compound  space group  theory  result
Ag2SbO4  P4122  r2SCAN meta-GGA  electron occupation of the 2p subshell per oxygen atom 5.0; oxygen 2p band centre (filled states only, valence band top at zero) -3.67 eV
Ca₃NiAl₃Sn₂  P-62m, no. 189  r2SCAN meta-GGA  electron occupation of the 3d subshell per nickel atom 8.9; occupied Ni 3d band centre relative to E_F -1.50 eV; electron occupation of the 3p subshell per aluminum atom 2.5; occupied Al 3p band centre relative to E_F -2.70 eV; electron occupation of the 5s subshell per tin atom 1.5; occupied Sn 5s band centre relative to E_F -7.21 eV